First-principles data

| crystal | system | theory | mean Bader charge of Y [e] | mean Bader charge of Zr [e] | mean Bader charge of W [e] | mean Bader charge of O [e] |
|---|---|---|---|---|---|---|
| tetragonal P42/nmc ZrO₂ with Y and W substituting 6.25% and 3.12% of the cations, respectively | no applied stress, one SQS realization with cell contents Zr₂₉Y₂WO₆₄ | r2SCAN+rVV10 | 2.26 | 2.70 | 3.08 | -1.34 |